Computed values

Calculations on Ru4Cu3NiP4 (space group P-43m) (on the lattice of Ru4NiPd3P4) with HSEsol yield a theoretical band gap of 0.00 eV.

Calculations on AuNb$_6$Ta (space group No. 200) with PBEsol yield a bulk modulus of 195 GPa.

With PBEsol, we obtain for Li$_2$NaP (space group No. 225) a hole mass (harmonic mean over directions) of 0.359 m_e, a shear modulus (Hill average) of 29.52 GPa, a Young's modulus (Hill average) of 71.13 GPa, an elastic constant C11 of 73.27 GPa and an elastic constant C12 of 23.64 GPa.

With HSE12s, we obtain for Ni$_2$Pt$_7$ (space group No. 162) ((11-20) in-plane biaxial strain of +2.4%) (remark: doubtful) an energy relative to the unstrained cell of 17.99 meV/atom and a mean in-plane stress, positive in tension of 7.989 GPa.

Calculations on LiAuH2 (space group R-3m) (+1.5% uniaxial strain along [0001]) with PBEsol on HSE06 bands+SOC (remark: doubtful) yield a hole mobility at 300 K (mean over directions) of 628.5 cm²/(V s), a hole mobility at 300 K (along the stress) of 135.0 cm²/(V s) and a hole mobility at 300 K (across the stress, on average) of 875.3 cm²/(V s).

Calculations on orthorhombic cadmium diphosphide with optB86b-vdW (remark: doubtful: it includes the strain energy of another functional's geometry) yield a formation energy of -0.09 eV per atom.

With PBEsol, we obtain for NiPdAg$_3$ (space group No. 10) (under an applied pressure of 4 GPa) a lowest optical phonon at the zone centre (negative if imaginary) of 49.14 cm⁻¹.

With r2SCAN, we obtain for AuPtRhZr (space group No. 47) a lowest optical phonon at the zone centre (negative if imaginary) of 100.8 cm⁻¹.

With rev-vdW-DF2, we obtain for Cu2InGaSeTe3 (space group P1) (at 6 GPa) a volume of 25.8 Å³ per atom.

With PBEsol, we obtain for Sc2In2AlN5 (space group R-3m) a lowest optical phonon at the zone centre (negative if imaginary) of 94.43 cm⁻¹, a mean electronic relative permittivity of 8.898, a mean lattice thermal conductivity at 300 K of 8.179 W/(m K), a lattice thermal conductivity across the c axis at 300 K of 9.169 W/(m K), a lattice thermal conductivity along the c axis at 300 K of 6.199 W/(m K) and a mean lattice thermal conductivity at 300 K with a single isotope of each element of 8.185 W/(m K).

Calculations on half-Heusler NbRuSb (space group F-43m) with PET-OMat-S+D3(BJ) (machine-learned potential) yield a volume of 19.2 Å³ per atom.

Calculations on MgAs$_2$O$_6$ (space group No. 162) with MS2 yield an electron effective mass of 0.36 electron masses.

Calculations on GaInAlBAs$_4$ (space group No. 6) with HSE06 yield a theoretical band gap of 0.93 eV.

With vdW-DF2, we obtain for AlCdF$_6$ (space group No. 148) a density of states within about 0.2 eV of the Fermi level of 1.243 states/eV per atom.

With vdW-DF, we obtain for Ga2Te3 (space group P21/m) a volume of 35.4 Å³ per atom.

With r2SCAN+D3(BJ), we obtain for InOCl (space group Pmmn) a volume of 19.4 Å³ per atom.

Calculations on Al$_3$W (space group No. 221) with EAM (force field) yield a volume of 16.7 Å³ per atom.

With PBEsol, we obtain for Z-phase CrTaN ((100) in-plane biaxial strain of -0.5%) a density of states within about 0.2 eV of the Fermi level of 0.344 states/eV per atom, an energy relative to the unstrained cell of 0.930 meV/atom and a mean in-plane stress, positive in tension of -2.864 GPa.

With TASK, we obtain for ThCaRb$_2$Se$_4$ (space group No. 10) a hole mass (harmonic mean over directions) of 1.332 m_e.

With HSE06, we obtain for Ag$_5$Au (space group No. 189) a density of states within about 0.2 eV of the Fermi level of 0.238 states/eV per atom.

Calculations on chalcopyrite ZnSiSb$_2$ with optB88-vdW (remark: doubtful: the gap is so narrow that the bands may be inverted) yield a hole mass (harmonic mean over directions) of 0.044 m_e.

Calculations on BaCa2O3 (space group Immm) with WC yield an electron effective mass of 0.56 electron masses.

With sX-LDA, we obtain for AlGa$_3$PSb$_3$ (space group No. 8) a theoretical smallest direct gap of 0.547 eV.

With r2SCANh, we obtain for Y$_2$ScN$_3$ (space group No. 71) a theoretical band gap of 1.07 eV.